Formula, Space group, System, Theory, Remark, Work function Φ [eV]
Mn3Pt, P63/mmc, "(0001) surface, 7.9 Å film", r2SCAN, doubtful, 5.31